Computed values

r²SCAN gives PbRu (P213) a calculated density of 13.59 g cm⁻³, a signed distance to the hull of all other phases (positive above) of 490 meV atom⁻¹ and an atomisation energy per atom of 4.07 eV atom⁻¹.

r²SCAN predicts that the (21-30) facet of Al3Ca2Os (P63/mmc) has a surface energy σ of 1.11 J/m2.

RPBE predicts that the (203) surface of Ag4ZnGa (Pnma) has a work function of 4.21 eV.

RPBE gives Cu3Al (Pmmn) a RPBE adsorption energy of O relative to that of OH of 0.22 eV.